Q: What does r2SCAN+rVV10 give for a freestanding (010)-oriented ZrO2 thin film 6 cation layers thick, cut from the ferroelectric orthorhombic Pca2_1 phase (polar axis along c, 1 O per surface replaced by 2 Cl each, per 27 Å² cell) (remark: not checked against measurements)?
A: The surface stress along the cell's 5.08 Å edge (positive if tensile) is -3.99 N/m, the surface stress perpendicular to the cell's 5.08 Å edge (positive if tensile) is -1.44 N/m and the magnitude of the shear surface stress along the cell's 5.08 Å edge is 0.01 N/m.